First-principles data

With DFT (PBEsol), we obtain for a (001) surface slab of ZrO$_{2}$ (about 8 Å thick, with Ge for the outermost Zr) a mean distance to the nearest neighbour of 1.896 Å, a height between the outermost atoms of 6.227 Å and a distance from a replaced site to the nearest atom of the rest of the film of 1.767 Å.

Calculations on the LiAsSe$_{2}$ (010) surface (space group Cc, No. 9) (10.8 Å film) with DFT (PBEsol) yield a mean distance to the nearest neighbour of 2.454 Å, a distance between the film's outermost nuclei of 8.352 Å and a shortest distance between two atoms of 2.328 Å.

With PBE+D3(BJ), we obtain for a sheet of YOI (space group P4/nmm) (1 layer) a mean distance to the nearest neighbour of 2.615 Å, a height between the outermost atoms of 6.010 Å and a lattice constant a of 3.913 Å.

With DFT (PBEsol), we obtain for the MgSnO$_{3}$ (001) surface (space group C2/m, No. 12) (12.0 Å film) a mean distance to the nearest neighbour of 1.965 Å, a distance between the film's outermost nuclei of 10.61 Å and a shortest distance between two atoms of 1.900 Å.